Computed values

According to r2SCAN, InGaSe2 [P4/mmm] has a density of states within about 0.4 eV of the Fermi level of 0.357 states/eV per atom.
At the PBE level, the (110) facet of tetragonal zirconium titanium nitride (ZrTiN$_{2}$) [P4/mmm, No. 123] (6.6-Å-thick slab) shows a density of states within about 0.2 eV of the Fermi level of 0.433 states/eV per atom.
At the r2SCAN level, rhombohedral lithium actinium mercury germanide (LiAc$_{4}$HgGe$_{2}$) [R$\bar{3}$m, No. 166] shows a density of states within about 0.4 eV of the Fermi level of 0.809 states/eV per atom.
At the HSE06@PBE level, a nanosheet of orthorhombic thallium iodide (TlI) [Cmcm, No. 63] (2-layer-thick film) shows a calculated smallest direct gap of 2.904 eV. Measurements on bulk TlI (Cmcm) find a band gap of 2.79 eV.
According to PBE, the (10$\bar{1}$0) facet of hexagonal Laves phase ZrAl$_{2}$ (9.2-Å-thick slab) has a surface energy of 1.68 J/m².
At the PET-OMat-S (machine-learned potential) level, rhombohedral Sn$_{4}$S$_{5}$Se$_{3}$ [R3m, No. 160] shows a shear modulus (Hill average) of 24.23 GPa, a Young's modulus (Hill average) of 59.40 GPa, an elastic constant C11 of 71.99 GPa, an elastic constant C12 of 21.07 GPa, an elastic constant C13 of 15.38 GPa and an elastic constant C33 of 77.45 GPa.
According to r2SCAN, a nanosheet of Ga$_{8}$Se$_{5}$TeS$_{2}$ (remark: doubtful) has an electron affinity of 3.55 eV.
According to LDA, a nanosheet of monoclinic Mo$_{4}$Se$_{5}$S$_{3}$ [Cm, No. 8] (layer number N = 1) (remark: doubtful) has an electron affinity of 4.18 eV.
At the rev-vdW-DF2 level, monoclinic tantalum palladium selenide (Ta$_{2}$PdSe$_{6}$) [C2/m, No. 12] shows a formation energy of -0.68 eV per atom.
At the PBEsol level, the (11$\bar{2}$0) facet of hexagonal HCdOCl [P6$_{3}$mc, No. 186] (7.3-Å-thick slab) shows an electron affinity of 4.18 eV.
According to PBEsol, the (100) facet of tetragonal magnesium cadmium selenide (MgCd$_{4}$Se$_{5}$) [I$\bar{4}$m2, No. 119] (4.3-Å-thick slab) has an ionization potential of 5.80 eV.
At the LDA level, a neutral missing K atom (v_K) in KZn4As3 [P4/mmm] (32-atom supercell) shows a calculated gap between filled and empty levels of 0.000 eV.